formula  space group  theory  alloy formation enthalpy from the P3m1 parent compounds ZrPtS3Te and ZrPtS3Se [meV/atom]
Pt2S6SeTeZr2  No. 8  r2SCAN+D3(BJ)  -1.136